The (110) surface plane of CsCl-type AsU (9.8 Å thick) was studied in HSEsol (remark: doubtful: the result may have an error that comes from the set-up or the analysis), where its largest on-site spin moment equals 2.454 Bohr magnetons. LiO6RuScTi (P21, monoclinic) was studied in GGA-PBEsol (remark: doubtful: two programs disagree under PBEsol), where its largest on-site spin moment equals 1.354 Bohr magnetons. The (001) surface plane of Br2Cr (P42/mnm, tetragonal) (5.6 Å thick) was studied in GGA-PBEsol, where its largest on-site spin moment equals 3.687 Bohr magnetons. Within optB88-vdW, Ge substituting for O (next to 2 V) in HfV2O7 (Pa-3) (1 in 28) (remark: doubtful: differences from other cells or methods may come from unequal k-meshes, smearings or other settings) is found to have a largest on-site spin moment of 0.523 Bohr magnetons. Within LDA, BaF6KV (P3m1, trigonal) is found to have a largest on-site spin moment of 1.485 Bohr magnetons. Re replacing Ca in monoclinic CaGe2O5 (25% Re doping) was studied in r²SCAN (remark: doubtful: the result may have an error that comes from the set-up or the analysis), where its largest on-site spin moment equals 1.800 Bohr magnetons. Within r2SCAN+rVV10, a neutral Mo monovacancy (site 4 of 4) in Mo2SSe3 (Pmm2, orthorhombic) (cell size N_atoms = 48) is found to have a largest on-site spin moment of 0.315 Bohr magnetons. Within HSEsol, AsCeORu (P4/nmm, tetragonal) is found to have a largest on-site spin moment of 0.884 Bohr magnetons.